Formula	Symmetry	Functional	Result
FeSbO2F2 (110)	C2/c	r2SCAN+U	surface energy γ 0.67 J m-2
LuCo2Si2	I4/mmm	a learned potential	MLIP-relaxed energy of the most stable alternative polymorph from a structure search relative to the MLIP-relaxed crystal 77 meV atom⁻¹